HSE06 predicts that SrPb3Po4 in Pm-3m has a formation enthalpy of -0.68 eV per atom.
PBEsol predicts that cubic Pd$_{3}$ScB in Pm$\bar{3}$m, no. 221 has a formation enthalpy of -0.56 eV per atom.
r2SCAN+D3(BJ)-ATM gives triclinic C$_{28}$H$_{12}$F$_{4}$N$_{4}$O$_{2}$S$_{2}$ in P$\bar{1}$, no. 2 (at 1 GPa) (remark: doubtful) a conduction-band effective mass of 1.60 mₑ.
M06-SX gives rhombohedral Zr$_{3}$Te$_{2}$Se in R32, no. 155 a calculated VBM–CBM gap of 0.00 eV.